Computed values

bare Mo(110) versus amorphous InGaZnO4 with 6.9 OH per nm², initial uptake of Mo(CO)6 with no inhibitor, precursor at 10 Pa; transition-state theory on rev-vdW-DF2//r²SCAN+rVV10 (no better than guessing on published processes) (remark: this method missed its lab check on sticking probabilities; first steps on ideal surfaces, not a film's selectivity; one patch of a glass that a learned potential made; the slab has a lower form; this approach missed its lab check on selectivity; uptake on Mo(110) may be too high); log10 of the relative uptake rate on Mo(110) versus InGaZnO4 at 150 °C: 11.8; log10 of the relative uptake rate on Mo(110) versus InGaZnO4 at 250 °C: 10.4; log10 of the relative uptake rate on Mo(110) versus InGaZnO4 at 350 °C: 9.3